- amorphous SiO2 with 4.1 OH per nm², band of the C-C stretch of CH3 bonded to C (mixed with the N-C stretch of CH3 bonded to N; the higher in wavenumber of 2 such; one mode per cell) at the reacting site before the step O-H* + O-Hf(NEtMe)3* → (O)2Hf(NEtMe)2* + HNEtMe (earlier: Hf(NEtMe)4 binds at O-H and loses NEtMe as HNEtMe), 1.5 nm² cell: r²SCAN+rVV10 (remark: not checked against measurements; one small patch, and a learned potential made the glass) infrared intensity (per cell, field normal to the surface) 2.7 km/mol
- hydroxylated monoclinic HfO2(-111), with 2.3 terminal OH and 2.3 bridging OH per nm², band of the symmetric In-C stretch of CH3 bonded to In (one mode per cell) at the reacting site after the step O-H* + InMe3 → O-InMe2* + CH4, 1.3 nm² cell: r²SCAN+rVV10 (remark: not checked against measurements; noisy force constants; the product may have lower forms) infrared intensity (per cell, field normal to the surface) 18 km/mol
- β-Si3N4(0001) covered with NH2 (6.0 nm⁻²) and NH (6.0 nm⁻²), band of the twist of CH2 bonded to C and N (the higher in wavenumber of 2 such; one mode per cell) at the reacting site before the step N-Hf(NH2)(NEtMe)2* + NH3 → N-Hf(NH2)2(NEtMe)* + HNEtMe (earlier: Hf(NEtMe)4 binds at N-H and loses NEtMe as HNEtMe, then NH3 replaces the grafted group's NEtMe with NH2, releasing HNEtMe), 1.5 nm² cell: rev-vdW-DF2 (remark: not checked against measurements) infrared intensity (per cell, field normal to the surface) 5.2 km/mol
- otherwise hydrogen-terminated Si(110) surface, band of the symmetric Sn-Cl stretch of Cl bonded to Sn (mixed with the motion of the slab's own bonds; 2 modes per cell) at the reacting site after the step SnCl4(g) → SnCl3* + Cl* (at two bonded surface atoms (bare Si and bare Si)), 1.3 nm² cell: r²SCAN+rVV10 (remark: not checked against measurements; the product may have lower forms; less sure, as it couples to atoms that were held) infrared intensity (per cell, field normal to the surface) 12 km/mol
- bare Ru(0001), band of the skeletal bend at N bonded to two C, Hf and Ru (the lower in wavenumber of 2 such; one mode per cell) at the reacting site after the step Hf(NMe2)4 → Hf(NMe2)3* + NMe2*, 1.0 nm² cell: r²SCAN+rVV10 (remark: not checked against measurements; the product may have lower forms) infrared intensity (per cell, field normal to the surface) 0.7 km/mol
- bare α-Al2O3(0001), band of the C-H stretch of CH3 bonded to Si (the higher in wavenumber of 2 such; one mode per cell) at the reacting site after the step SiMe3Cl → SiMe3* + Cl*, 1.4 nm² cell: PBEsol (remark: not checked against measurements; other bonds also changed, which the equation doesn't show; the product may have lower forms; rough, from few k-points) infrared intensity (per cell, summed over both in-plane directions) 5.7 km/mol
- clean (110) surface of molybdenum, band of the up-and-down vibration of H bonded to three Mo (mixed with the in-plane vibration of H bonded to three Mo; one mode per cell) at the reacting site after the step SiHMe3 → SiMe3* + H*, 1.1 nm² cell: PBEsol (remark: not checked against measurements; the product may have lower forms) infrared intensity (per cell, field normal to the surface) 0.2 km/mol
- amorphous InGaZnO4 surface with 6.9 OH groups per nm², band of the symmetric Si-O stretch of O bonded to Ga and Si (mixed with the Ga-O stretch of O bonded to Ga and Si; one mode per cell) at the reacting site after the step O-H* + O-SiH2(NEt2)* → (O)2SiH2* + HNEt2 (earlier: SiH2(NEt2)2 binds at O-H and loses NEt2 as HNEt2), 1.2 nm² cell: rev-vdW-DF2 (remark: not checked against measurements; one small patch, and a learned potential made the glass; the product may have lower forms) infrared intensity (per cell, field normal to the surface) 94 km/mol
- bare Al(111), band of the antisymmetric Si-C stretch of CH3 bonded to Si (one mode per cell) at the reacting site after the step SiMe3* → SiMe2* + Me* (earlier: SiMe3(NMe2) dissociates at its bond to NMe2), 1.1 nm² cell: r²SCAN+rVV10 (remark: not checked against measurements; the product may have lower forms) infrared intensity (per cell, field normal to the surface) 0.2 km/mol
- fully passivated Ge(100)-2×1 with one SH on each dimer atom along one side of the row and one H on each along the other, band of the antisymmetric C-H stretch of CH3 bonded to N (the higher in wavenumber of 2 such; 3 modes per cell) at the reacting site after the step S-H* + Hf(NMe2)4 → S-Hf(NMe2)3* + HNMe2, 1.3 nm² cell: PBEsol (remark: not checked against measurements; the product may have lower forms; rough, from few k-points) infrared intensity (per cell, summed over both in-plane directions) 46 km/mol
- hydroxylated (0001) surface of hexagonal La2O3 with 10.0 OH groups per square nanometer, band of the bend of OH bonded to two La (mixed with the bend of OH bonded to three La; the 2nd highest in wavenumber of 3 such; one mode per cell) at the reacting site before the step O-H* + HfCl4 → O-HfCl3* + HCl, 1.2 nm² cell: r²SCAN+rVV10 (remark: not checked against measurements; one of several forms of this termination) infrared intensity (per cell, field normal to the surface) 46 km/mol
- Ir(111), with a quarter layer of O in fcc hollows (2×2), band of the bend of CH bonded to two C and Ru (mixed with the C-C stretch of CH bonded to two C and Ru; the 4th highest in wavenumber of 6 such; 6 modes per cell) at the reacting site after the step Ru(EtCp)2 → C14H17Ru* + H* (Ru(EtCp)2 dissociates at a C-H bond of an ethyl's CH3), 1.0 nm² cell: rev-vdW-DF2 (remark: not checked against measurements; the product may have lower forms) infrared intensity (per cell, field normal to the surface) 3.1 km/mol